Task: estimate the PBEsol on r2SCAN+rVV10 geometries result for a freestanding HfO2 membrane with (111) faces and 5 cation layers, derived from the polar oIII polymorph (Pca2_1) (polarization along c, 2 OH⁻ adsorbed on the positive surface and 2 H⁺ on the negative surface per 45 Å² cell) (remark: not checked against measurements; sensitive to the arrangement of H).
Answer: vacuum level of the positively polarized surface relative to the negatively polarized surface 0.06 eV

Task: estimate the HSE06 on r2SCAN+rVV10 geometries result for a freestanding ZrO2 membrane with (001) faces and 6 cation layers, derived from the polar oIII polymorph (Pca2_1) (biaxially strained by -3%, positive and negative faces capped with OH⁻ and H⁺ respectively, 1 of each per 25 Å² cell, polar axis [001]) (remark: not checked against measurements; sensitive to the arrangement of H).
Answer: vacuum level of the positively polarized surface relative to the negatively polarized surface -0.70 eV

Task: estimate the LDA on r2SCAN+rVV10 geometries result for a freestanding Hf0.5Zr0.5O2 membrane with (011) faces and 8 cation layers, derived from the polar oIII polymorph (Pca2_1) (polar c axis, layer-by-layer Hf/Zr ordering, coverage of 1 H2O on each face with 1 H⁺ relocated from the positive to the negative face, both per 37 Å²) (remark: not checked against measurements; sensitive to the arrangement of H).
Answer: vacuum level of the positively polarized surface relative to the negatively polarized surface 0.15 eV